r²SCAN predicts that orthorhombic KAgCO3 (potassium silver carbonate) in Pcca has a 3p-projected electron count per K site in the occupied bands of 6.0, an occupied K 3p band center relative to the valence band maximum of -12.18 eV, a 4d-projected electron count per Ag site in the occupied bands of 9.8, an occupied Ag 4d band center relative to the valence band maximum of -3.08 eV, a 2p-projected electron count per C site in the occupied bands of 1.4 and an occupied C 2p band center relative to the valence band maximum of -6.52 eV.